LaTe$_{2}$ [Immm, no. 71] by r2SCAN+rVV10 => density-of-states mass of conduction electrons 3.4 m_0, electron effective density of states (Nc) at 300 K 1.6e+20 cm^-3, energy offset of the second conduction band from the first 0.88 eV, hole effective mass m$_{h}$* 0.47 m_0, density of states effective mass of holes 0.84 m_0, effective valence band density of states (300 K) 1.9e+19 cm^-3
C$_{13}$H$_{16}$N$_{2}$O$_{2}$S [P$\bar{1}$, no. 2] by r2SCAN+rVV10 => density-of-states mass of conduction electrons 4.3 m_0, electron effective density of states (Nc) at 300 K 2.2e+20 cm^-3, energy offset of the second conduction band from the first 0.28 eV, hole effective mass m$_{h}$* 17 m_0, density of states effective mass of holes 13 m_0, effective valence band density of states (300 K) 1.1e+21 cm^-3
Na$_{2}$RuO$_{4}$ [P2$_{1}$/c, no. 14] by r2SCAN meta-GGA => density-of-states mass of conduction electrons 9.7 m_0, electron effective density of states (Nc) at 300 K 7.6e+20 cm^-3, E(next same-spin CB) − E(lowest CB) 0.00 eV, density of states effective mass of holes 20 m_0, effective valence band density of states (300 K) 2.2e+21 cm^-3, separation of the two highest valence bands in the VBM spin channel 0.00 eV
Li$_{4}$Ge [P2$_{1}$3, no. 198] by r2SCAN meta-GGA => density-of-states mass of conduction electrons 1.2 m_0, electron effective density of states (Nc) at 300 K 3.5e+19 cm^-3, energy offset of the second conduction band from the first 0.06 eV, hole effective mass m$_{h}$* 0.57 m_0, density of states effective mass of holes 4.2 m_0, effective valence band density of states (300 K) 2.2e+20 cm^-3
ZrSnO$_{4}$ [Cmmm, no. 65] by r2SCAN meta-GGA => density-of-states mass of conduction electrons 0.41 m_0, electron effective density of states (Nc) at 300 K 6.5e+18 cm^-3, energy offset of the second conduction band from the first 2.07 eV, hole effective mass m$_{h}$* 1.8 m_0, density of states effective mass of holes 1.8 m_0, effective valence band density of states (300 K) 5.9e+19 cm^-3
K$_{4}$CoIr$_{3}$S$_{8}$ [R$\bar{3}$m, no. 166] by r2SCAN meta-GGA => density-of-states mass of conduction electrons 2.1 m_0, electron effective density of states (Nc) at 300 K 7.4e+19 cm^-3, energy offset of the second conduction band from the first 0.28 eV, hole effective mass m$_{h}$* 1.5 m_0, density of states effective mass of holes 5.5 m_0, effective valence band density of states (300 K) 3.2e+20 cm^-3
La7HgBr12 [R-3] by r2SCAN+rVV10 => density-of-states mass of conduction electrons 2.8 m_0, electron effective density of states (Nc) at 300 K 1.2e+20 cm^-3, E(next same-spin CB) − E(lowest CB) 0.26 eV, hole effective mass m$_{h}$* 0.45 m_0, density of states effective mass of holes 2.9 m_0, effective valence band density of states (300 K) 1.2e+20 cm^-3
TbHoO2(CN2) [P3m1] by r2SCAN meta-GGA => density-of-states mass of conduction electrons 0.75 m_0, electron effective density of states (Nc) at 300 K 1.6e+19 cm^-3, energy offset of the second conduction band from the first 1.17 eV, hole effective mass m$_{h}$* 2.9 m_0, density of states effective mass of holes 7.7 m_0, effective valence band density of states (300 K) 5.4e+20 cm^-3